{"formula": "PbGeSe3", "sg": "P3m1", "case": "-3% biaxial strain in the (0001) plane", "xc": "rVV10", "lattice constant a [Å]": 3.882, "lattice constant c [Å]": 9.836, "density [g/cm³]": 6.685, "mean distance to the nearest neighbour [Å]": 2.752, "shortest distance from Se to its first shell of neighbours [Å]": 2.680, "longest distance from Se to its first shell of neighbours [Å]": 2.825}